Simulation summary

amorphous InGaZnO4 of low density (5.24 g/cm³), O atom (bonded to 3 In and 1 Ga at 1.84 to 2.54 Å), defect-free, quenched sample 8
functional: HSE06 on r2SCAN geometries
remark: such values missed their lab check; a learned potential made the glass
¹⁷O C_Q: -2.75 MHz